DFT results

The (01-12) surface of Ni3Pd2Ga10 in R-3m (no spin) was studied in r²SCAN, where its work function equals 4.32 eV.
Within HSE06, TiCu4Po4 in P-43m is found to have a calculated band gap of 1.33 eV.
Within r²SCAN, CoNi2Si6 in P-3m1 is found to have a bulk modulus of 182 GPa.
Within r²SCAN, the (20-21) face of Co3Ni in P63/mmc is found to have a work function of 4.77 eV.